Computed values

harmonic transition-state theory on r²SCAN+rVV10//rev-vdW-DF2 predicts that CH3C(CH2)CC(CH2)CH3* + O* -> CH3C(CH)CC(CH2)CH3* + OH* on Ru (10-11) (remark: the same calculation in rev-vdW-DF2 missed its lab check on barriers) has a log10 of the forward rate coefficient in s⁻¹ per surface site at 200 °C, for unit coverages of the reactants of 1.2, a log10 of the forward rate coefficient in s⁻¹ per surface site at 300 °C, for unit coverages of the reactants of 3.3, a log10 of the forward rate coefficient in s⁻¹ per surface site at 400 °C, for unit coverages of the reactants of 4.8 and a log10 kb (s⁻¹ per site, unit coverages) at 300 °C of 2.9.
harmonic transition-state theory on r²SCAN+rVV10//rev-vdW-DF2 gives the reaction MoO2(CH3)Br* + H* → MoO2Br* + CH4* on Mo(110) (remark: the same calculation in rev-vdW-DF2 missed its lab check on barriers; only an estimate, as no saddle converged) a log10 of the forward rate coefficient in s⁻¹ per surface site at 200 °C, for unit coverages of the reactants of -5.5, a log10 of the forward rate coefficient in s⁻¹ per surface site at 300 °C, for unit coverages of the reactants of -2.1, a log10 of the forward rate coefficient in s⁻¹ per surface site at 400 °C, for unit coverages of the reactants of 0.3 and a log10 kb (s⁻¹ per site, unit coverages) at 300 °C of 1.0.